Calculated properties

DFT-r2SCAN gives orthorhombic Na2(H2SeO3)(SeO4)·H2O in Cmc21, #36 (remark: has imaginary modes) a most imaginary phonon frequency of -90 cm-1, a highest phonon frequency of 3778 cm-1 and a highest longitudinal phonon frequency at gamma of 3778 cm-1.
DFT-r2SCAN gives RbTh2(PO4)3 in C2/c (remark: has imaginary modes) a most imaginary phonon frequency of -19 cm-1, a highest phonon frequency of 1189 cm-1 and a highest longitudinal phonon frequency at gamma of 1189 cm-1.
DFT-r2SCAN gives tetragonal Ga6Tb in P4/nbm, #125 (remark: has imaginary modes) a most imaginary phonon frequency of -24 cm-1 and a highest phonon frequency of 266 cm-1.
DFT-r2SCAN predicts that cubic Al7La8MgO24 in Pm-3m, #221 (remark: has imaginary modes) has a most imaginary phonon frequency of -118 cm-1.
DFT-r2SCAN predicts that rhombohedral Ba2Cu2O6Pt in R-3m, #166 (remark: has imaginary modes) has a most imaginary phonon frequency of -170 cm-1.
DFT-r2SCAN gives monoclinic Ba2O10P2U in C2/m, #12 (remark: has imaginary modes) a most imaginary phonon frequency of -17 cm-1, a highest phonon frequency of 1164 cm-1 and a highest longitudinal phonon frequency at gamma of 1164 cm-1.
r2SCAN+rVV10 predicts that C12H8CoN10 in C2/m (remark: has imaginary modes) has a most imaginary phonon frequency of -158 cm-1 and a highest phonon frequency of 3252 cm-1.
r2SCAN+rVV10 predicts that triclinic H5As3O10 (triarsenic acid) in P-1, #2 (remark: has imaginary modes) has a most imaginary phonon frequency of -485 cm-1, a highest phonon frequency of 3528 cm-1 and a highest longitudinal phonon frequency at gamma of 3528 cm-1.
r2SCAN+U predicts that monoclinic F6K3V in C2/m, #12 (remark: has imaginary modes) has a most imaginary phonon frequency of -50 cm-1, a highest phonon frequency of 571 cm-1 and a highest longitudinal phonon frequency at gamma of 571 cm-1.
DFT-r2SCAN predicts that BiGaO3 in Cm (remark: has imaginary modes) has a most imaginary phonon frequency of -39 cm-1, a highest phonon frequency of 722 cm-1 and a highest longitudinal phonon frequency at gamma of 697 cm-1.
DFT-r2SCAN gives orthorhombic MgN4Ta2 in Cmcm, #63 (remark: has imaginary modes) a most imaginary phonon frequency of -31 cm-1, a highest phonon frequency of 874 cm-1 and a highest longitudinal phonon frequency at gamma of 874 cm-1.
DFT-r2SCAN predicts that rhombohedral ordered GeTe0.5Se0.5 in R-3m, #166 (remark: has imaginary modes) has a most imaginary phonon frequency of -119 cm-1.
DFT-r2SCAN gives orthorhombic Cu3Mn2O4S4Sr4 in Ibam, #72 (remark: has imaginary modes) a most imaginary phonon frequency of -97 cm-1 and a highest phonon frequency of 527 cm-1.
DFT-r2SCAN gives Ba2SiO4 in Pnma (remark: has imaginary modes) a most imaginary phonon frequency of -13 cm-1, a highest phonon frequency of 957 cm-1 and a highest longitudinal phonon frequency at gamma of 957 cm-1.
DFT-r2SCAN gives tetragonal N6Ta2Y3 in I4/mmm, #139 (remark: has imaginary modes) a most imaginary phonon frequency of -161 cm-1 and a highest phonon frequency of 959 cm-1.
DFT-r2SCAN gives rhombohedral As2BaCu4 in R-3m, #166 (remark: has imaginary modes) a most imaginary phonon frequency of -45 cm-1 and a highest phonon frequency of 212 cm-1.